First-principles data

1. unsupported 8-cation-layer ZrO₂ (110) slab cleaved from the monoclinic P21/c phase, double-sided HCl adsorption, 3 per side per 39 Å² cell: r2SCAN on r2SCAN+rVV10 geometries (remark: not checked against measurements; sensitive to the arrangement of H) absolute difference in E_vac between the top and bottom surfaces 0.00 eV
2. a free-standing (100) film of 6 cation layers cut from antipolar orthorhombic (Pbca) HfO2, indexed on a 10.0 × 5.2 × 5.0 Å cell, with 1 H2O taken up on each face per 26 Å² cell: LDA on r2SCAN+rVV10 geometries (remark: not checked against measurements; sensitive to the arrangement of H) absolute difference in E_vac between the top and bottom surfaces 0.00 eV
3. free-standing Hf₀.₅Zr₀.₅O₂ slab (parent phase: polar orthorhombic Pca21, orientation: (010), cation layers: 6), polar axis: c, ordering: alternate Hf and Zr planes, adsorbate loading per face: 2 HCl per 27 Å²: HSE06 on r2SCAN+rVV10 geometries (remark: not checked against measurements; sensitive to the arrangement of H) absolute difference in E_vac between the top and bottom surfaces 0.01 eV, ionisation energy minus that of the adsorbate-free film (taken from the bulk valence band edge, mean of both sides) 1.05 eV